{"compound": "monoclinic (P21/c) ZrO2 with Y on 6.25% of the cation sites and Nb on 6.25% of the cation sites", "system": "clamped to the polar phase's (001) plane at 0% biaxial strain, in its own lowest orientation, one quasi-random Zr28Y2Nb2O64 cell", "method": "HSE06 on r2SCAN+rVV10 geometries", "remark": "not checked against measurements", "highest occupied level relative to that of the polar Pca2_1 film, aligned at the anions [eV]": -0.08, "E_CBM − E_CBM(polar Pca21 film), aligned at the anions [eV]": -0.09}